{"compound": "ordered Si0.5Ge0.5PBr", "space_group": "C2, no. 5", "method": "PET-MAD-S 1.6 (machine-learned potential)", "remark": "doubtful: it includes the strain energy of another functional's geometry", "enthalpy of mixing ΔH_mix from the Ima2 end members SiPBr and GePBr [meV/atom]": -42.53}
{"compound": "ordered Si0.25Ge0.75PBr", "space_group": "C2, no. 5", "method": "rev-vdW-DF2", "enthalpy of mixing ΔH_mix from the Ima2 end members SiPBr and GePBr [meV/atom]": -14.07}